First-principles data

zinc-blende GaP (F-43m), thickness: 1500, lifetime: 10 by a simulation of the tandem cell -> FF of the top cell 88 %
In₂GaP₃ (Imm2), thickness: 1500, lifetime: 10 by a simulation of the tandem cell -> FF of the top cell 87 %